Ti5NbC2N4 (P3m1), neutral antisite Nb on the Ti sublattice (site 4 of 5), supercell of 48 atoms by r2SCAN (remark: doubtful: the cells may differ in a second way, such as a distortion that only some of them made, so their differences needn't come from the stated change) => density of states within about 0.4 eV of the Fermi level 0.319 states/eV per atom